21-µm-thick zinc-blende BN drift layer with a doping concentration of 2×10¹⁵ cm⁻³ | VASP (PBE) (remark: an upper limit) | log10 of the tunnelling current at breakdown: -20 A/cm²
20 um 2H-Al2AsP with 4E15/cm3 doping | VASP (PBE) (remark: an upper limit) | log10 of the tunnelling current at breakdown: -20 A/cm²